ordered Hf0.75Zr0.25Zn (P4/mmm) by r2SCAN -> electronic density of states at the Fermi level N(EF) 0.20 per eV per atom
Ca2Pd2Si (C2/c) by r2SCAN -> absorptive part of the interband relative permittivity at 3 eV 6.4, absorptive part of the interband relative permittivity at 5 eV 5.6
AgPN2 (I-42d) by r2SCAN -> Ag 4d orbital occupancy per atom 9.9, barycentre of the filled part of the Ag 4d band referenced to the valence band edge Ev -2.59 eV, P 3p orbital occupancy per atom 1.4, barycentre of the filled part of the P 3p band referenced to the valence band edge Ev -7.66 eV, N 2p orbital occupancy per atom 4.4, barycentre of the filled part of the N 2p band referenced to the valence band edge Ev -4.21 eV
Ba3In2Ge4 (C2/m) by r2SCAN -> worst-axis resistivity scaling figure of merit ρ0 × λ 32.2 ×10⁻¹⁶ Ω m²